C4H21NO6 (No. 11), at 0.5 GPa / rVV10 / lowest zone-center optical phonon frequency (negative if imaginary) 46.30 1/cm
Y-Co-In compound YCoIn (No. 12) / PET-OMat-S (machine-learned potential) / lowest zone-center optical phonon frequency (negative if imaginary) 74.54 1/cm
MgCdZn4Te6 (P3m1) / SevenNet-l3i5 (machine-learned potential) / lowest zone-center optical phonon frequency (negative if imaginary) 21.76 1/cm
MgHg2STe2 (Cm) / DFT-PBEsol / lowest zone-center optical phonon frequency (negative if imaginary) 23.17 1/cm
MgYNO (Pca21) / SevenNet-0 (machine-learned potential) / lowest zone-center optical phonon frequency (negative if imaginary) 131.8 1/cm
MgHgZn4Te6 (magnesium mercury zinc telluride) (No. 156) / PET-OMat-S+D3(BJ) (machine-learned potential) / lowest zone-center optical phonon frequency (negative if imaginary) 18.91 1/cm
Mg7NiO8 (magnesium nickel oxide) (No. 123) / rigid-ion Morse (force field) / lowest zone-center optical phonon frequency (negative if imaginary) 160.7 1/cm
Ag2Ba2O2Te2Zn (No. 139) / SevenNet-0+D3(BJ) (machine-learned potential) / lowest zone-center optical phonon frequency (negative if imaginary) 45.39 1/cm
AgIn3As2S2 (P-4m2) / DFT-r2SCAN / lowest zone-center optical phonon frequency (negative if imaginary) 31.38 1/cm
Hf-Sc-Ru-Ir compound Hf3Sc3Ru4Ir2 (No. 123) / SevenNet-l3i5 (machine-learned potential) / lowest zone-center optical phonon frequency (negative if imaginary) 55.38 1/cm
dilithium cyanamide (No. 139), +0.5% biaxial strain in the (001) plane / DFT (LDA) / lowest zone-center optical phonon frequency (negative if imaginary) 294.5 1/cm / average ε_∞ 2.826 / static refractive index n(0) averaged over directions 1.681 / birefringence Δn (n_e − n_o) 0.460
Ge4Hf4MoTaZr2 (No. 107) / DFT-PBEsol / lowest zone-center optical phonon frequency (negative if imaginary) 42.66 1/cm
InMgO6ScSi (No. 146) / MACE-MPA-0 (machine-learned potential) / lowest zone-center optical phonon frequency (negative if imaginary) 175.8 1/cm
Pd-Ni compound PdNi3 (No. 139) / DFT-PBEsol / lowest zone-center optical phonon frequency (negative if imaginary) 124.6 1/cm
Pd2AgSb (P4/mmm) / MACE-MPA-0 (machine-learned potential) / lowest zone-center optical phonon frequency (negative if imaginary) 20.71 1/cm
titanium orthosilicate (No. 47), -3% biaxial strain in the (001) plane / DFT-PBEsol (remark: doubtful) / lowest zone-center optical phonon frequency (negative if imaginary) -54.86 1/cm / average ε_∞ 5.750 / static refractive index n(0) averaged over directions 2.398
TiSn4C5 (titanium tin carbide) (No. 156) / PET-OMat-S (machine-learned potential) / lowest zone-center optical phonon frequency (negative if imaginary) 57.97 1/cm
Pu4LaCo3 (I4/mcm) / DFT-r2SCAN (remark: doubtful) / lowest zone-center optical phonon frequency (negative if imaginary) -50.07 1/cm
K2Ga2As3 (P21/c), +0.75% uniaxial strain along [100] / DFT-PBEsol / lowest zone-center optical phonon frequency (negative if imaginary) 27.41 1/cm
LaAu2Zn2 (I4/mmm) / DFT-PBEsol / lowest zone-center optical phonon frequency (negative if imaginary) 56.22 1/cm
Mg3Cd2ZnO6 (magnesium cadmium zinc oxide) (No. 156) / MACE-MPA-0+D3(BJ) (machine-learned potential) / lowest zone-center optical phonon frequency (negative if imaginary) 29.00 1/cm
Ti-Co-Ag compound Ti6CoAg (No. 139) / DFT-HSE06 / lowest zone-center optical phonon frequency (negative if imaginary) 115.5 1/cm
Sr2ZrPdO6 (strontium zirconium palladium oxide) (No. 225) / DFT-PBEsol / lowest zone-center optical phonon frequency (negative if imaginary) -135.4 1/cm / average ε_∞ 6.338 / static refractive index n(0) averaged over directions 2.517 / birefringence Δn (n_e − n_o) 0.000
ScTiRu (P-62m) / PET-OMat-S (machine-learned potential) / lowest zone-center optical phonon frequency (negative if imaginary) 102.6 1/cm